tetragonal UOs2Si2 (space group I4/mmm) was studied in GGA-PBE, where its largest site-resolved magnetic moment equals 1.66 μ_B, its net magnetization equals 0.00 T, its modulus of the electron spin polarization P(E_F) equals 0.0 % and its energy of the lowest non-ferromagnetic order relative to the ferromagnetic state equals -23 meV per magnetic atom. Within r²SCAN+U, monoclinic SrLa3ZnNiO8 (space group Cm) is found to have a largest site-resolved magnetic moment of 0.96 μ_B, a net magnetization of 0.00 T and an energy of the lowest non-ferromagnetic order relative to the ferromagnetic state of -4 meV per magnetic atom.